DFT results

crystal; space group; system; functional; remark; surface energy per unit area [J m-2]
orthorhombic Mn2B; Fddd; (012) surface; r²SCAN; -; 2.63
dhcp FeH; P63/mmc; (10-13) surface; r²SCAN; -; 1.14
Co₃Ru; P6̄m2, No. 187; (0001) facet; r²SCAN; -; 2.23
CuZnVO₄; R3, No. 146; (213̄1) facet; r2SCAN+U+rVV10; -; 0.84
SrSeS₂; P4̄2₁m, No. 113; (101) facet; r2SCAN+rVV10; -; 0.55
PbSn2; C2/m; (112) surface; r²SCAN; -; 0.54
NaSbF₆; R3̄, No. 148; (112̄6) facet; r²SCAN; -; 0.22
Li4Pm2TlAl; R-3m; (11-20) surface; r²SCAN; -; 0.93
Mn₂Ga₃; P4/mmm, No. 123; (102) facet; r²SCAN; -; 1.08
CuCr₂S₃Br; R3̄m, No. 166; (101̄4) facet; r2SCAN+rVV10; -; 1.05
SrSi₂; Pnma, No. 62; (100) facet; r²SCAN; -; 0.61
Fe₃NiGe₄; R3, No. 146; (112̄0) facet; r²SCAN; -; 1.09
FeNi3GaGe3; Pm; (111) surface; PBEsol; -; 1.56
Sr2CdAs2; Cmc21; (010) surface; r2SCAN+rVV10; -; 0.89
LaBeGa; P6̄m2, No. 187; (112̄2) facet; r²SCAN; -; 1.18
ClF₅; Cmc2₁, No. 36; (110) facet; r²SCAN; -; 0.03
MnO; I4̄m2, No. 119; (213) facet; r²SCAN; may be polar; 1.23
Mg₂TcO₄; Imm2, No. 44; (100) facet; r²SCAN; -; 1.77
Rb₃BaNi₂Ir₂O₁₂; R3m, No. 160; (101̄4) facet; r²SCAN; -; 0.55
Zr2TaNb2Mn6Fe2Al2; I-4; (101) surface; r²SCAN; -; 2.22
Cr₄Tc₂NiAl₂B₆; Cmmm, No. 65; (111) facet, treated as non-magnetic; PBEsol; -; 2.64
defect chalcopyrite ZnGa₂Se₄; -; (103) facet; r²SCAN; -; 0.53
Au₃Ga₅Al; P3m1, No. 156; (101̄1) facet; r²SCAN; -; 0.83
In2SnTe; Pmma; (001) surface; r²SCAN; -; 0.28
La₆Ni₂₃; Fm3̄m, No. 225; (111) facet; r²SCAN; -; 1.45
TcRu₃; P6₃/mmc, No. 194; (101̄0) facet; r²SCAN; -; 3.01
HfNb₅C₄; C2/m, No. 12; (111̄) facet; r²SCAN; -; 2.62
Rb5Zr4F21; P21; (101) surface; r2SCAN+rVV10; -; 0.35
TcMn₂Fe; Pmmm, No. 47; (111) facet; r²SCAN; -; 2.18
CaPd₄Si₂; P4₂/mnm, No. 136; (110) facet; r²SCAN; -; 1.42
Na₂BaSnTe₄; I4̄2m, No. 121; (211) facet; r2SCAN+rVV10; -; 0.40
Li₂Cu₄AuAsCl; P4/nmm, No. 129; (001) facet; r²SCAN; -; 0.21